Calculated properties

According to DFT (r2SCAN), an O atom (bonded to 1 In, 1 Ga and 1 Zn; 3.31 Å from the defect) at interstitial H (charge -1; as H on metal; nearest metals Zn at 1.6 Å, Zn at 1.8 Å, Ga at 3.0 Å, Zn at 3.4 Å and Zn at 3.4 Å) in a-InGaZnO4 (cooling rate 3 K/ps) (remark: not checked against measurements; a learned potential made the glass; usually not the lowest form at this charge; includes a lasting rearrangement of the glass; without the cell's charged background, about 0.2 eV higher per unit of positive charge; with the core hole its sign may differ) has an initial-state oxygen 1s core-electron binding energy minus its mean value in the film without defects of -0.04 eV and a defect-induced initial-state shift in the O 1s binding energy of the same atom of 0.01 eV.